Computed values

r²SCAN predicts that an O atom (bonded to 2 In, 1 Ga and 1 Zn; to 2 In and 1 Zn without the defect; 3.41 Å from the defect) at interstitial H (charge +1; as a hydroxyl; nearest metals Ga at 2.3 Å, Zn at 2.6 Å, In at 2.8 Å, In at 2.9 Å and In at 3.0 Å) in InGaZnO4 (amorphous) (remark: such values missed their lab check; a learned potential made the glass; includes a lasting rearrangement of the glass) has a ¹⁷O NMR quadrupolar coupling parameter C_Q of 2.30 MHz and an asymmetry parameter of the nuclear quadrupole interaction of 0.83.